DFT-r2SCAN run on Ga2BaSi2O8 (C2/c), self-trapped electron polaron finished: EST = 0.42 eV, Ec − Et = 2.68 eV, lattice distortion energy = 2.26 eV
r²SCAN+rVV10 run on C2H4K2N2O5 (P21/c), self-trapped hole finished: EST = 0.91 eV, level energy relative to the VBM (E − E_VBM) = 2.06 eV, lattice distortion energy = 1.15 eV
DFT-r2SCAN run on Ca5Ge3O11 (P-1), self-localized hole finished: EST = 1.06 eV, level energy relative to the VBM (E − E_VBM) = 2.72 eV, lattice distortion energy = 1.66 eV, migration barrier = 0.52 eV
DFT-r2SCAN run on BeGeN2 (Pna21), self-trapped electron polaron (remark: no self-trapped carrier was found) finished: EST = 0.00 eV
r²SCAN+rVV10 run on Sr5P8 (C2/m), self-trapped electron (remark: no self-trapped carrier was found) finished: EST = 0.00 eV
r²SCAN+rVV10 run on SnCdAg2S4 (Pc), self-localized hole (remark: no self-trapped carrier was found) finished: EST = 0.00 eV
DFT-r2SCAN run on RuTe2 (Pa-3), self-trapped electron (remark: no self-trapped carrier was found) finished: EST = 0.00 eV
r²SCAN+rVV10 run on Ca2SiSe4 (Pnma), self-trapped electron polaron finished: EST = 0.07 eV, Ec − Et = 0.65 eV, lattice distortion energy = 0.58 eV, migration barrier = 0.07 eV